Calculated properties

4H-silicon carbide, Ga_Si, 4H polytype, charge 0, spin 1/2, on the hexagonal site of Si, about C1 symmetry, nucleus: C with 3 Si at 1.85 to 1.87 Å and 1 Ga at 2.01 Å, 3.26 Å from the atom with the most spin by DFT-HSE06 → A_iso(¹³C) 10.4 MHz, dipolar part of the ¹³C hyperfine interaction, (A∥ − A_iso)/2 13.5 MHz, Voronoi spin population of the atom 0.129 electrons, l = 0 projected spin population in the atom's PAW sphere 0.004 electrons, net p-electron spin within the atom's projector augmented-wave sphere 0.075 electrons